Computed values

Task: estimate the optB88-vdW result for YZrPb [P4/nmm].
Answer: E_f -0.41 eV per atom

Task: estimate the HSE12 result for SrPbCu2As2 [P-3m1].
Answer: volume per atom 22.0 Å^3/atom

Q: What does DFT (PBEsol) give for orthorhombic Fr₃CsPt₂H₄ [Amm2, no. 38] (+1.5% biaxial strain parallel to (100))?
A: The lowest q = 0 optical phonon frequency ν_opt (minus sign if imaginary) is 18.28 cm⁻¹.

Task: estimate the DFT-LDA result for cubic perovskite CsMgCl₃.
Answer: electron effective mass m* 0.36 m0